DFT results

| Formula | Method | Remark | Migration barrier of the pair of substitutional Zr and a vacancy on Ir sites [eV] |
|---|---|---|---|
| Zr migration in bulk Ir | DFT-PBEsol | the same calculation in r2SCAN missed its lab check | 2.72 |